## Cs<sub>3</sub>Pu<sub>2</sub>Cl<sub>7</sub> (space group I4/mmm)
r²SCAN+rVV10 results
states at Fermi level with spin-orbit coupling: 1.12 per eV per atom

## BaPtSi (space group P2<sub>1</sub>/c)
DFT (r2SCAN) results
states at Fermi level with spin-orbit coupling: 0.37 per eV per atom

## Sc<sub>2</sub>Pt<sub>2</sub>Ga (space group Immm)
DFT (r2SCAN) results
states at Fermi level with spin-orbit coupling: 0.52 per eV per atom

## KU2Se6 (space group Immm)
r²SCAN+rVV10 results
states at Fermi level with spin-orbit coupling: 0.16 per eV per atom

## PtCuAu<sub>2</sub> (space group P4/mmm)
DFT (r2SCAN) results
states at Fermi level with spin-orbit coupling: 0.49 per eV per atom

## Mn2Ir6B (space group Fm-3m)
DFT (r2SCAN) results
states at Fermi level with spin-orbit coupling: 0.77 per eV per atom
cohesive energy with spin-orbit coupling: 5.91 eV/atom

## Ti<sub>3</sub>IrAl<sub>2</sub>C (space group Fd-3m)
DFT (r2SCAN) results
states at Fermi level with spin-orbit coupling: 0.69 per eV per atom
cohesive energy with spin-orbit coupling: 5.93 eV/atom

## CoRhSb<sub>2</sub> (space group Pnnm)
DFT (r2SCAN) results
states at Fermi level with spin-orbit coupling: 0.50 per eV per atom

## K<sub>2</sub>YbHgF<sub>6</sub> (space group C2)
DFT (r2SCAN) results
states at Fermi level with spin-orbit coupling: 0.27 per eV per atom

## Ca<sub>4</sub>Pd<sub>4</sub>Sn<sub>3</sub> (space group C2/c)
DFT (r2SCAN) results
states at Fermi level with spin-orbit coupling: 0.37 per eV per atom

## Tl2AgU2Se6 (space group C2/m)
r²SCAN+rVV10 results
states at Fermi level with spin-orbit coupling: 0.17 per eV per atom

## La<sub>5</sub>AuS<sub>4</sub> (space group C2/m)
r²SCAN+rVV10 results
states at Fermi level with spin-orbit coupling: 0.63 per eV per atom

## YCuSn (space group P6<sub>3</sub>/mmc)
DFT (r2SCAN) results
states at Fermi level with spin-orbit coupling: 0.28 per eV per atom

## BaIrZn<sub>2</sub> (space group Cmcm)
DFT (r2SCAN) results
states at Fermi level with spin-orbit coupling: 0.68 per eV per atom

## SmAu₃Al₇ (space group R3̄c)
DFT (r2SCAN) results
states at Fermi level with spin-orbit coupling: 0.18 per eV per atom

## Sr2Pd4ZnSb3 (space group P-4m2)
DFT (r2SCAN) results
states at Fermi level with spin-orbit coupling: 0.40 per eV per atom

## Ca<sub>2</sub>Zn<sub>2</sub>I (space group P6<sub>3</sub>/mmc)
r²SCAN+rVV10 results
states at Fermi level with spin-orbit coupling: 0.45 per eV per atom

## La<sub>2</sub>NiPt<sub>6</sub>B (space group R-3m)
DFT (r2SCAN) results
states at Fermi level with spin-orbit coupling: 0.39 per eV per atom
cohesive energy with spin-orbit coupling: 5.76 eV/atom

## HfNb (space group P2<sub>1</sub>/m)
DFT (r2SCAN) results
states at Fermi level with spin-orbit coupling: 1.32 per eV per atom
cohesive energy with spin-orbit coupling: 6.12 eV/atom

## Cu<sub>2</sub>AgAu<sub>8</sub> (space group Cmmm)
DFT (r2SCAN) results
states at Fermi level with spin-orbit coupling: 0.25 per eV per atom